formula & system & theory & remark & defect transition level (+1/0) above E_V of InP [eV] \\
\hline
interstitial H near the Al₂O₃/In-terminated InP(001) interface & 9.1 Å into the InP from interface 1, the upper cation-terminated (001) face of InP against Al2O3, bonded to 1 P at charge +1, bonded to 1 In at charge -1 & r²SCAN & one site in one model; one charge is only metastable; the same calculation in HSE06 missed its lab check & 1.25 \\